DFT results

At the r2SCAN meta-GGA level, substitutional Cl on the Co sublattice at the B20 CoSi(001)/Ru(0001) coincidence interface (substitutional Co site, distance to interface 0.7 Å, area per solute atom 0.96 nm², surface unit cell ratio 5:15, rotation angle 11.6°, Ru strain 2.5% and -1.4%) (remark: not checked against measurements; an idealized interface, with no sites tried inside the Ru; r2SCAN probably overstates its magnetism; may not be fully relaxed; the host has moments that may be an artifact; the interface was relaxed in a higher electronic state) shows an E_seg relative to a substitutional site in bulk CoSi (negative if bound) of -2.55 eV.